{"formula": "c-BN", "case": "B-site Mn, charge 0, spin 2, about D2d symmetry, nucleus: B with 4 N at 1.54 to 1.58 Å, 2.6 Å from the atom with the most spin, mean of 8 alike", "xc": "hybrid DFT (HSE06)", "remark": "the ground state is unsure; in a test radical the isotropic part was over 25% off the all-electron value", "principal ¹¹B hyperfine coupling constant of smallest magnitude [MHz]": 2.00, "¹¹B principal hyperfine component A2 (intermediate in magnitude) [MHz]": 2.24, "largest-magnitude principal value of the ¹¹B hyperfine tensor [MHz]": 6.24, "core-polarization contribution to the ¹¹B isotropic hyperfine coupling constant [MHz]": -0.13}